Computed values

[RPBE] uranium tetraaluminide (Imma, no. 74), (101) slab: adsorption energy of Cl by RPBE = -1.80 eV, adsorption energy of OH by RPBE = -1.41 eV, adsorption energy of Cl less that of OH by RPBE = -0.39 eV
[r²SCAN+D4] ZrBrCl (P-3m1, no. 164): volume = 23.6 Å³/atom